Simulation summary

Formula  Symmetry  System  Method  Remark  Formation energy [eV]
monoclinic Zr4SiC2  P2_1/m  neutral Zr vacancy (16-fold site), 28-atom cell, from the pure elements  MS-B86bl  doubtful: it includes the strain energy of another functional's geometry  4.21
Ga6PAs5  P-4m2  neutral P-on-As antisite (site 2 of 3), 24-atom cell, from the pure elements  hybrid DFT (HSE06)  doubtful: it includes the strain energy of another functional's geometry  -0.04